Task: estimate the rev-vdW-DF2 result for the reaction CHC* + O* → C2* + OH* on Ru(10-11).
Answer: r(C···H) of the scissile bond in the transition structure 1.35 Å, d_TS(H-O), forming bond 1.27 Å, magnitude of the imaginary vibrational wavenumber at the saddle point, slab kept rigid 1441 cm^-1, q_Bader(ads) at the TS -1.40 e and ΔE_ZPE‡ for the forward reaction -0.12 eV

Task: estimate the RPBE on rescaled r2SCAN geometries result for I bound to the Sc vacancy in ScAl3 (Pm-3m) (I with 3 Sc and 9 Al neighbors, one Al leaving its site to form the antisite Al_Sc) (remark: not checked against measurements; the small cell strains the interstitial, raising its energy).
Answer: E_b of interstitial I to the vacancy (no ZPE, E_b > 0 for attraction) 2.35 eV and zero-point-corrected vacancy binding energy E_bind of interstitial I (ZPE from r2SCAN, positive when binding is favorable) 2.35 eV

Task: estimate the r2SCAN on r2SCAN+rVV10 geometries result for the reaction Si-H + HCl → Si-Cl + H2 of one molecule with one Si-H bond in amorphous Si36N22C28H54 (SiCN:H, [H] = 39 at.%) (one site selected as typical, initial bond length 1.49 Å, attacked Si linked to 2 H and 2 C, leaving-group H to 1 Si) (remark: barely checked against measurements; the glass is a bond-switching model; probably about 0.2 eV too low, to judge by coupled cluster on molecules).
Answer: E(TS) − E(free molecule) − E(empty glass) 1.15 eV and barrier height from the molecule's lowest-energy configuration adjacent to the bond 1.50 eV

Task: estimate the harmonic transition-state theory on RPBE//rev-vdW-DF2 result for the dissociation of CH3CH(CH3)CH3* into CH3C(CH3)CH3* and H* on N-terminated ε-TaN(10-11).
Answer: log10 k_f(200 °C) in s⁻¹ 4.0, log10 k_f(300 °C) in s⁻¹ 5.5, log10 k_f(400 °C) in s⁻¹ 6.5, log10(k_rev/s⁻¹) at 300 °C, per site at unit coverages 5.4 and common logarithm of the reaction probability per molecule striking the surface from the gas at 300 °C -11.2

Task: estimate the r2SCAN+rVV10 result for a free-standing brookite TiO2 nanosheet with (001) faces and 6 cation layers (hkl in the 9.2 × 5.4 × 5.1 Å cell setting, 2 HCl/50 Å² adsorbed on each face) (remark: not checked against measurements).
Answer: mean surface M–(μ_2-OH) distance 2.02 Å and average q_Bader of surface OH bound to 2 cations -0.61 e

Q: What does r²SCAN give for antipolar orthorhombic (Pbca) HfO2 with Mg on 3.12% of the cation sites and compensating vacancies on 1.56% of the O sites (clamped to the polar phase's (111) plane at -2% biaxial strain, in its own lowest orientation, one quasi-random Hf31MgO63 cell) (remark: not checked against measurements)?
A: The shortest pseudocubic lattice parameter is 4.976 Å, the median of the three pseudocubic lattice parameters is 5.039 Å and the longest pseudocubic axis is 5.192 Å.

Task: estimate the DFT-LDA result for a 5-layer stack of WSe2 in AbA BcB CaC BcB AbA stacking (bottom-up stacking notation, uppercase anions) (remark: not checked against measurements).
Answer: ⟨φ⟩_2 − ⟨φ⟩_1 (layer averages of the electrostatic potential at the atoms, numbered from the lowest layer) -52.3 mV, ⟨φ⟩_3 − ⟨φ⟩_2 (layer averages of the electrostatic potential at the atoms, numbered from the lowest layer) -63.1 mV, ⟨φ⟩_4 − ⟨φ⟩_3 (layer averages of the electrostatic potential at the atoms, numbered from the lowest layer) 63.1 mV and ⟨φ⟩_5 − ⟨φ⟩_4 (layer averages of the electrostatic potential at the atoms, numbered from the lowest layer) 52.3 mV

Task: estimate the LAK on r2SCAN geometries result for an In atom (bonded to 5 O; 3.61 Å from the defect) at an O vacancy holding one H (charge +1; as H on metal; the missing O was bonded to 3 In; nearest metals In at 2.0 Å, In at 2.3 Å, In at 2.4 Å, In at 3.1 Å and In at 3.6 Å) in amorphous In-Ga-Zn-O (In:Ga:Zn = 10:1:1) (remark: such values missed their lab check, which had only other elements; a learned potential made the glass).
Answer: QCC C_Q for In-115 -131 MHz

Task: estimate the rev-vdW-DF2 result for the dissociation of adsorbed N2H4 into adsorbed NH2NH and H on CH2CHCH2-precovered Mo(110) (2.7 CH2CHCH2 per nm²) (1.12 nm² surface supercell).
Answer: r(N···H) of the scissile bond in the transition structure 1.40 Å, magnitude of the imaginary vibrational wavenumber at the saddle point, slab kept rigid 1341 cm^-1, q_Bader(ads) at the TS -0.43 e and ΔE_ZPE‡ for the forward reaction -0.22 eV

Task: estimate the ωB97M-V/SMD//B3LYP-D4 result for the reaction GeH2(OH)-GeH3 + HF2⁻ (Ge-Ge cleavage, aqueous, Ge cluster model) (3 more waters included explicitly, 1 mol dm⁻³ etchant, proceeds directly with no adduct) (remark: this method missed its lab check; the change with temperature is unreliable; the vibrations don't confirm a saddle; ωB97M-V's barriers for Ge and SiGe are far above those from measured etch rates).
Answer: Gibbs energy of activation at 80 °C taken as the largest increase from the reactants or any preceding minimum 132.8 kJ/mol and log10 of the per-bond transition state theory rate in s⁻¹ at 80 °C in 1 M etchant -6.8

Q: What does DD-PBE0 on HSE06 geometries give for an interstitial vanadium atom in diamond cubic Si (0 charge state, S = 5/2, nearly tetrahedral (Td) symmetry) (remark: the ground state is unsure)?
A: The spin population summed over all Si atoms is 2.36 electrons and the spin population summed over all V atoms is 2.64 electrons.

Q: What does GGA-PBEsol give for Ba (Cmcm) (DFT-r2SCAN optimised structure, a_0 < c_0 < b_0) (remark: the structure isn't fully relaxed; the lattice has imaginary phonons at 295 K in one or more functionals)?
A: The ballistic conductance per unit area across the (111) plane is 0.236 ×10¹⁵ S/m².

Task: estimate the GGA-PBEsol result for S substituting for Al at the coincidence interface of NiAl(110) with Ta-terminated WC-type TaN(0001) (one solute atom per 1.51 nm², matched at 13:20 surface cells, rotated by 16.1°, TaN strained by 1.5% and -0.6%) (remark: the same calculation in r2SCAN missed its lab check; an idealized interface, with no sites tried inside the TaN; the conductor would break within itself first).
Answer: Rice-Wang strengthening energy per solute atom (positive = strengthening, negative = embrittling), solute remaining on the NiAl surface 0.28 eV

Q: What does ωB97M-V//r2SCAN+rVV10 give for H2O2 adsorbed on α-cristobalite SiO2(101) with 4.9 Si-CH3 per nm² (coverage 0.61 per nm², intact) (remark: not checked against measurements)?
A: The energy of adsorption, negative when adsorption is favorable is -0.46 eV.

Q: What does r2SCAN+rVV10 give for single Ni atom on freestanding 1H-phase WSe2 monolayer with two Se vacancies on opposite faces at nearest sites (at the relaxed adatom position) (remark: this method missed its lab check)?
A: The out-of-plane distance from the centre plane of the sheet is 1.80 Å.

Q: What does r²SCAN give for Al4CoLa (Pmma) (r2SCAN-relaxed structure, b < c < a)?
A: The resistivity–mean free path product for transport along a, constant-λ approximation is 58.9 ×10⁻¹⁶ Ω m², the resistivity–mean free path product for transport along b, constant-λ approximation is 76.4 ×10⁻¹⁶ Ω m², the ρ₀λ product along c (constant mean free path approximation) is 55.8 ×10⁻¹⁶ Ω m² and the ratio λ/⟨σ⟩ of mean free path to direction-averaged conductivity (constant λ) is 62.5 ×10⁻¹⁶ Ω m².